Cl-modified a-InGaZnO$_{4}$ (O → 2 Cl, 0.9 per nm²), initially bare, recoil ejection of ZnCl from the surface, one trajectory at a recoil energy of 12.04 eV, collective outward-normal kick to ZnCl including bridging ligands, 2 Zn-O, 1 Zn-Cl and 1 Cl-Zn surface bonds, Zn 1.37 Å below the highest atom, 1.16 nm² cell, 0 K by r²SCAN molecular dynamics (remark: a learned potential made the glass) → magnetization integrated over the atomic spheres of the ZnCl at 10.55 fs 0.00 Bohr magnetons, magnetization integrated over the atomic spheres of the ZnCl at 22.09 fs 0.00 Bohr magnetons, magnetization integrated over the atomic spheres of the ZnCl at 34.09 fs 0.00 Bohr magnetons, magnetization integrated over the atomic spheres of the ZnCl at 47.01 fs 0.00 Bohr magnetons, magnetization integrated over the atomic spheres of the ZnCl at 61.13 fs 0.00 Bohr magnetons, magnetization integrated over the atomic spheres of the ZnCl at 75.32 fs 0.00 Bohr magnetons